Calculated properties

Fe2P2O7 in P21/c, (010) surface, 9.8 Å film
functional: HSE06
average distance from each atom to its closest neighbor: 1.613 Å
film thickness (nucleus to nucleus): 8.792 Å
shortest interatomic distance: 1.494 Å

SrNiCuSi in P-6m2, Ag incorporated on the Cu sublattice (AgCu), sublattice concentration 1/8
functional: PET-OMAD-S (machine-learned potential)
substitution energy: 0.55 eV